pyridine adsorbed on bare monoclinic ZrO2(001), molecular adsorbate, areal density 0.93 nm⁻²
functional: r²SCAN+rVV10
remark: the surface is metastable, as it has a lower form; a bond of the surface opens
shortest bond from adsorbate N to surface Zr: 2.33 angstrom
largest change in d(C–N) from the free to the adsorbed molecule: 0.011 angstrom

dimethylamine adsorbed on clean ZrN(100), molecular adsorbate, areal density 0.73 nm⁻²
functional: rev-vdW-DF2
shortest bond from adsorbate N to surface Zr: 2.49 angstrom